{"compound": "a bilayer of HfSSe (Se-Hf-S from the bottom) on GaSe sliding from AbbA BcA to AbbA CaB stacking", "system": "sites lettered from the bottom, anions in capitals, strained to a common lattice", "method": "r2SCAN+rVV10", "remark": "not checked against measurements; the shear stress is rough", "peak interlayer shear stress (out of AbbA BcA stacking) [MPa]": 332}
{"compound": "antiparallel PtS2 bilayer undergoing an interlayer translation from the AbC AcB to the AbC BaC registry", "system": "under a vertical pressure of 2 GPa, sites lettered from the bottom, anions in capitals", "method": "rev-vdW-DF2", "remark": "not checked against measurements", "peak interlayer shear stress [MPa]": 964}
{"compound": "bilayer of SnSSe (S-Sn-Se from the bottom) on GaSe sliding from AbbA BcA to AbbA CaB stacking", "system": "sites lettered from the bottom, anions in capitals, strained to a common lattice", "method": "r2SCAN+rVV10", "remark": "not checked against measurements; the shear stress is rough", "peak interlayer shear stress (out of AbbA BcA stacking) [MPa]": 347}
{"compound": "antiparallel HfS2 bilayer undergoing an interlayer translation from the AbC AcB to the AbC BaC registry", "system": "under a vertical pressure of 4 GPa, sites lettered from the bottom, anions in capitals", "method": "rev-vdW-DF2", "remark": "not checked against measurements", "peak interlayer shear stress [MPa]": 703}
{"compound": "0°-aligned MgBr2-on-SnSe2 heterobilayer shifting laterally from AbC AbC to AbC BcA registry", "system": "sites lettered from the bottom, anions in capitals, strained to a common lattice", "method": "LDA", "remark": "not checked against measurements", "peak interlayer shear stress (out of AbC AbC stacking) [MPa]": 263}